First-principles data

Task: estimate the r²SCAN+rVV10 result for H2 adsorbed on clean Co(0001) surface (supercell area of 0.84 nm²).
Answer: d(H_ads–Co_surf), shortest 1.62 angstrom, largest adsorption-induced H–H bond stretch in the molecule 18 % and net Bader charge of the adsorbed molecule -0.08 e